Computed values

formula, case, functional, Hf off-site displacement Δr [Å]
AlAs, "hafnium on the aluminum site, charge +1", DFT (r2SCAN), 0.01